{"compound": "Sr2AgPdNi4Au4", "space_group": "C2", "method": "DFT (r2SCAN)", "remark": "doubtful", "excess enthalpy over a mechanical mixture of P-6m2 Sr2AgPdAu8 and P-6m2 Sr2AgPdNi8 [meV/atom]": 5.628}